First-principles data

compound, space group, method, result, measured
Ca5(PO4)3F, P63/m, r2SCAN, theoretical density 3.21 g/cm^3; energy relative to competing phases -40 meV/atom; crystal binding energy relative to isolated atoms 5.90 eV/atom, "density 3.2147 g/cm³ (fluorapatite, single crystal, natural Durango crystal)"
LiMgCdInTe4, "I-4, No. 82", HSE06, ΔH_f -0.79 eV/atom, -
OsAsSe, "P21/c, No. 14", r2SCAN+rVV10, net spin moment 0.00 μB/atom, -
Sc2HfN3, "Immm, No. 71", r2SCAN, "minimum principal-axis plasma energy ħω_p,min 5.66 eV; ratio of the second-largest to the largest principal plasma energy 0.98; solar absorptance α_s (flat surface) 37 %; visible light transmittance of a film 10 nm thick 95 %; plasmonic quality factor −ε_1/ε_2 at 633 nm 2.71; R at 633 nm 71 %", -
AlGe2S4, "Fd-3m, No. 227", r2SCAN+rVV10, ΔH_f -0.47 eV/atom, -
Pd4Pt16As5Se11, "P1, No. 1", r2SCAN, shear modulus 45 GPa; elastic modulus 122 GPa, -
LiBe4V3N8, P-4, "at 0 K, r2SCAN", maximum r_ij^S 4.22 pm/V; maximum ratio of clamped n³r to the dielectric constant in the field direction 5.51 pm/V; maximum clamped electro-optic figure of merit n³r 90.0 pm/V, -
YAlN2, "P3121, No. 152", HSE06, average volume per atom 13.0 Å³ per atom, -